Cd2Zn5S6Se (R3m), neutral antisite Zn on the Cd sublattice (next to 4 S), vs. pure elements, 42 atoms/cell by DFT-LDA (remark: doubtful: it includes the strain energy of another functional's geometry) => defect formation enthalpy ΔHf -0.25 eV
Pd3In2S2 (R-3m), neutral S vacancy, 28-atom cell, from the pure elements by MS-B86bl (remark: doubtful: it includes the strain energy of another functional's geometry) => defect formation enthalpy ΔHf 1.65 eV
intermetallic ScHf2Zr4Ti (P4/mmm), neutral antisite Ti on the Sc sublattice, vs. pure elements, 32 atoms/cell by r²SCAN+SOC (remark: doubtful: it includes the strain energy of another functional's geometry) => defect formation enthalpy ΔHf 0.12 eV
Sc8CN3S3 (R-3m), neutral vacant N site, vs. pure elements, 30 atoms/cell by r²SCAN => defect formation enthalpy ΔHf 4.70 eV
Ba3ZnO4 (R-3c), neutral Zn interstitial, 32-atom cell, from the pure elements by HSE (remark: doubtful: it includes the strain energy of another functional's geometry) => defect formation enthalpy ΔHf 2.84 eV
HfCoAs (Pnma), neutral H interstitial, 24-atom cell, from the pure elements by optB86b-vdW (remark: doubtful: it includes the strain energy of another functional's geometry) => defect formation enthalpy ΔHf 0.51 eV
Ga6PAs5 (P-4m2), neutral vacant Ga site (site 2 of 3), vs. pure elements, 24 atoms/cell by WC (remark: doubtful: it includes the strain energy of another functional's geometry) => defect formation enthalpy ΔHf 3.10 eV
Al2Te2ClI (Cm), neutral vacant Cl site, vs. pure elements, 36 atoms/cell by r²SCAN+D3(BJ) => defect formation enthalpy ΔHf 3.65 eV
La8Bi3Te4Se (R-3m), neutral antisite Se on the Te sublattice (site 1 of 2), vs. pure elements, 32 atoms/cell by GGA-PBEsol => defect formation enthalpy ΔHf -0.36 eV
LiCuAl2Se4 (lithium copper aluminum selenide) (I-4), neutral antisite Al on the Cu sublattice, vs. pure elements, 64 atoms/cell by OFR2 (remark: doubtful: it includes the strain energy of another functional's geometry) => defect formation enthalpy ΔHf 2.07 eV
La2Au4Ga3Sb (lanthanum gold gallium antimonide) (P-4m2), neutral antisite Ga on the Au sublattice (site 2 of 3), vs. pure elements, 30 atoms/cell by r²SCAN => defect formation enthalpy ΔHf 0.09 eV
intermetallic Mg14GaSn (Amm2), neutral vacant Mg site (site 5 of 7), vs. pure elements, 32 atoms/cell by r²SCAN => defect formation enthalpy ΔHf 0.75 eV